Crystal, Space group, System, Theory, Remark, Result
bare a-Al2O3, -, "surface Al atom (bonded to 4 O, and to P of the adsorbate; 1.2 Å below the adsorbate-free surface's top heavy atom) beside intact adsorbed PH3, adsorption density 0.90 nm⁻²", r²SCAN on r²SCAN+rVV10 geometries, "one small patch, and a learned potential made the glass", initial-state Bader charge of Al (no core hole) 2.46 e; Bader charge of Al with the core hole (hole charge included) 2.79 e
wurtzite AlN, "P6_3mc, hexagonal", "S–Zn defect pair (S(N)–Zn(Al)), charge 0, atom: Al with 3 N at 1.86 Å and 1 S at 2.23 Å, 2.2 Å from the defect", r²SCAN, -, ground-state partial charge on aluminum from Bader analysis 2.40 e; Al Bader charge variation ΔQ with respect to the perfect lattice -0.01 e